| Compound | System | Functional | Remark | Result |
|---|---|---|---|---|
| Si(100) slab with Br surface coverage of 3.4 atoms per square nanometre, built from the bare p(2×2) surface with buckled dimers | periodic surface cell, 1.18 nm² in area | RPBE//r2SCAN+rVV10 | r2SCAN+rVV10 missed its lab check on level shifts | surface-modification-induced change in vacuum level relative to the electrostatic potential at the slab center 0.31 eV |
| reaction FeOBr(g) + e⁻ → FeO⁺(g) + Br(g) + 2e⁻ | - | PBE0-D3(BJ)//ωB97X-D3(BJ) | not checked against measurements | 0 K thermochemical threshold energy 12.06 eV |
| gadolinium- and fluorine-doped tetragonal ZrO2 (space group P42/nmc) with Gd on 3.12% of the cation sites and F on 1.56% of the anion sites | no applied stress, one SQS realization with cell contents Zr31GdO63F | DFT-PBEsol | the same calculation in r2SCAN+rVV10 missed its lab check | E − E_Pca2_1 26.8 meV per formula unit |
| amorphous In-Zn-O (In:Zn = 1:5) containing one interstitial N2 molecule | relative to gas-phase N2 with the Fermi level at the bottom of the conduction band, in the configuration beside a void that for defect charge 0 is molecular N2, one nitrogen atom bonded to no metal and the other to zinc at 2.21 Å | DFT-HSE06 | a learned potential made the glass; not checked against measurements; without dispersion; one site in one model | ΔE_f (charge 0) 1.71 eV |
| a-In–Ga–Zn–O with cation ratio In:Ga:Zn = 1:2:1 | O atom (neighbours Ga at 1.87 Å (which has 4 O), In at 2.05 Å (4 O), In at 2.22 Å (6 O); 2.31 Å from the defect) at an O vacancy holding one H (charge +1; as H on metal; the missing O was bonded to 3 In and 1 Ga; nearest metals In at 1.9 Å, In at 2.5 Å, In at 2.6 Å, Ga at 2.7 Å and Zn at 3.0 Å) | DFT-r2SCAN | such values missed their lab check; a learned potential made the glass; includes a lasting rearrangement of the glass | C_Q(¹⁷O) 6.58 MHz; quadrupolar asymmetry 0.28 |
| clean (11-20) face of InN | reaction Mg(C5H5)2(g) → MgC5H5* + C5H5* (dissociative adsorption; MgC5H5 goes to the N atom and C5H5 to the In atom) at two bonded surface atoms (bare In and bare N), slab model with a 1.40 nm² lateral cell | rev-vdW-DF2//r2SCAN+rVV10 | not checked against measurements | energy of the product at the best site found, relative to the separated reactants -1.30 eV |
| monoclinic hafnium dioxide | interstitial cobalt atom, charge +1, spin 1, about Ci symmetry, nucleus: Hf with 7 O at 2.03 to 2.27 Å, 4.7 Å from the atom with the most spin, mean of 2 alike | DD-PBE0 on HSE06 geometries | - | net spin within the atom's Voronoi cell 0.002 electrons |
| an isolated pair of neutral Li and Ta atoms | lowest electronic state found, head-on collision, by centre-of-mass energy | scalar-relativistic ωB97M-V | not checked against measurements | closest-approach distance at 300 eV 0.531 Å; closest-approach distance at 1000 eV 0.3471 Å; closest-approach distance at 3000 eV 0.2182 Å |
| In-site W with added H close to the a-HfO2/a-In3GaZn2O8 interface | a-In3GaZn2O8 side of interface 1, d = 3.0 Å | TASK | one site in one model; the glass itself may hold the carrier; the passivant doesn't stay bonded at the defect; the same calculation in HSE06 missed its lab check | +4/+3 CTL referenced to the VBM of amorphous In3GaZn2O8 1.59 eV; +3/+1 CTL referenced to the VBM of amorphous In3GaZn2O8 1.62 eV |
| amorphous InGaZnO4 | O atom (bonded to 1 In, 2 Ga and 1 Zn; 3.63 Å from the defect) at an O vacancy (charge 0; the missing O was bonded to 1 In, 1 Ga and 2 Zn; nearest metals Ga at 1.8 Å, In at 2.3 Å, Zn at 2.5 Å, Zn at 2.5 Å and Zn at 3.2 Å) | LAK on r2SCAN geometries | such values missed their lab check; a learned potential made the glass | C_Q(¹⁷O) -1.13 MHz |
| zinc blende AlN with Ca on 18.8% of the cation sites and compensating vacancies on 6.25% of the N sites | stress-free, one quasi-random Al39Ca9N45 cell | r2SCAN+rVV10 | - | effective coordination number of aluminum 3.8; average bond length of Al 1.891 Å; effective coordination number of calcium 3.5; average bond length of Ca 2.284 Å; effective coordination number of nitrogen 3.5; average bond length of N 1.899 Å |
| a-In–Ga–Zn–O with cation ratio In:Ga:Zn = 4:1:1 | nearest metal to an H on metal at an O vacancy holding two H (charge 0) | LAK on r2SCAN geometries | such values missed their lab check, which had only other elements; a learned potential made the glass; most sites include a lasting rearrangement of the glass | mean absolute nuclear quadrupole coupling constant C_Q of indium-115 across 5 sites where that atom is indium 194 MHz; ¹¹⁵In nuclear quadrupole coupling constant C_Q (absolute value, minimum over 5 indium sites) 75 MHz; ¹¹⁵In C_Q magnitude (max. of 5 In sites) 256 MHz; 1σ variation over 5 In sites in the unsigned ¹¹⁵In NMR quadrupolar coupling C_Q 70 MHz |